Simulation summary

crystal & symmetry & case & theory & remark & result \\
\hline
the aqueous equilibrium [Mn(CH2N5)(H2O)5]⁺ ⇌ [Mn(CH2N5)(OH)(H2O)4] + H⁺ & - & ligand, in any protonation state: 5-aminotetrazolate & r²SCAN-D4/SMD//B3LYP-D4 with 12 explicit outer waters & the same calculation in ωB97M-V/SMD missed its lab check; the method's mean absolute error on like measurements is 2.6 log units & pKa at 25 °C 7.0 \\
Bi impurity at the Sigma 11 (332) symmetric tilt boundary about [1-10] in fcc Cu & - & solute on the Cu site 1.4 Å away from the interface plane, boundary area of 1.20 nm² per solute atom & r²SCAN & this method missed its lab check & segregation energy from a substitutional site in bulk Cu (negative if bound) -0.42 eV \\
amorphous Ga-Zn-O with Ga:Zn = 1:1 & - & Zn atom (bonded to 4 O; 3.49 Å from the defect) at an O vacancy with one H 2.5 Å away (charge -1; as H on metal; the missing O was bonded to 1 Ga and 2 Zn; the metals nearest to the vacant site are Ga at 1.6 Å, Zn at 1.7 Å, Zn at 2.2 Å, Ga at 2.9 Å and Ga at 3.3 Å) & HSE06 on r²SCAN geometries & such values missed their lab check; a learned potential made the glass; metals trap two of the electrons & quadrupole coupling C_Q of ⁶⁷Zn 23.9 MHz \\
3C-gallium monophosphide & - & Cu-on-Ga substitution, charge 0, spin 1, about C3v symmetry, nucleus: P with 1 Cu at 2.27 Å and 3 Ga at 2.34 Å, 2.27 Å from the atom with the most spin & r²SCAN on HSE06 geometries & sensitive to the k-mesh; rough, as it's sensitive to the k-mesh; the isotropic part lacks core polarization & isotropic ³¹P hyperfine coupling a 1.53 MHz; axial ³¹P hyperfine coupling b (A∥ = a + 2b) -4.93 MHz \\
F-bearing amorphous SiO2, rearranged & - & one impact of a neutral 50 eV Ar atom, 0 K slab, normal-incidence trajectory whose line lies 0.81 Å from F at the top and 1.47 Å from Si 1.3 Å under the top, taken at the projectile's force maximum & r²SCAN molecular dynamics & one trajectory, not a mean; a learned potential made the glass & force on the projectile 40.9 eV/Å; distance from the projectile to the nearest F atom 1.45 Å; depth of the projectile (below the host's highest atom, negative above it) -0.80 Å \\
hydroxylated monoclinic HfO2(001), with 7.6 bridging OH per nm² & - & reaction O-H* + Ta(NMe2)5 → O-Ta(NMe2)4* + HNMe2 (first ligand exchange), 1.06 nm² cell & ωB97M-V//r²SCAN+rVV10 & r2SCAN+rVV10 missed its lab check on barriers; crowded by its periodic images & activation barrier (from the adsorbed state) 0.15 eV; transition-state energy (relative to the separated reactants) -1.18 eV; reverse barrier (from the adsorbed products) 0.23 eV \\
single Fe adatom on clean NiAl(110) & - & - & r²SCAN+rVV10 & this method missed its lab check on barriers & hopping diffusion barrier in the easiest direction 0.466 eV; hopping diffusion barrier in the second easiest direction 0.594 eV \\
the reaction CH4* → CH3* + H* on Al/Ru-terminated RuAl(110) & - & - & harmonic transition-state theory on optB88-vdW//rev-vdW-DF2 & the same calculation in rev-vdW-DF2 missed its lab check on barriers & log10 of the forward rate constant in s⁻¹ (200 °C) 5.7; log10 of the forward rate constant in s⁻¹ (300 °C) 6.7; log10 of the forward rate constant in s⁻¹ (400 °C) 7.5; log10 of the backward rate constant in s⁻¹ (300 °C, per site at unit coverages) 7.6; log10 of the reaction probability per collision from the gas (300 °C) -4.6 \\
monoclinic indium gallium zinc oxide & P2/m, #10 & complex of an O self-interstitial and an O self-interstitial, ordered cations, spin moment of 0 μB in the 0 charge state and 1 μB in the -1 charge state, with the 0 state in a metastable geometry & r²SCAN & it has rearranged away from the named sites; one charge is never the lowest (negative U); the pair isn't bound at some charges; this method missed its lab check & transition level above valence band (0/-1) 0.95 eV; transition level below conduction band (0/-1) 0.84 eV \\
reaction Ir(C2H4)2(Cp)* → Ir(C2H4)(Cp)* + C2H4* on Ir(111) precovered with 7.4 O per nm² & - & supercell area of 1.61 nm² & r²SCAN+rVV10//rev-vdW-DF2 & the same calculation in rev-vdW-DF2 missed its lab check on clean surfaces' barriers; the barrier may be far too high, as the path may not begin at the reactant's lowest pose; DFT didn't follow the whole path; the clean surface's value is doubtful & energy of the transition state less that on the clean surface, both relative to the gas -0.34 eV \\
gaseous GaHI2 & - & name: hydridodiiodogallium & binary-encounter-Bethe (BEB) theory on G0W0 levels//ωB97X-D3(BJ) & not checked against measurements & total electron-impact ionization cross section at 10 eV 0.0393 Å²; total electron-impact ionization cross section at 12 eV 1.51 Å²; total electron-impact ionization cross section at 15 eV 4.32 Å²; total electron-impact ionization cross section at 20 eV 7.96 Å²; total electron-impact ionization cross section at 30 eV 12.0 Å²; total electron-impact ionization cross section at 50 eV 14.3 Å² \\
gaseous SeI4 & - & name: selenium tetraiodide & binary-encounter-Bethe (BEB) theory on G0W0 levels//ωB97X-D3(BJ) & not checked against measurements & total electron-impact ionization cross section at 10 eV 1.34 Å²; total electron-impact ionization cross section at 12 eV 4.67 Å²; total electron-impact ionization cross section at 15 eV 10.0 Å²; total electron-impact ionization cross section at 20 eV 16.8 Å²; total electron-impact ionization cross section at 30 eV 24.3 Å²; total electron-impact ionization cross section at 50 eV 27.9 Å² \\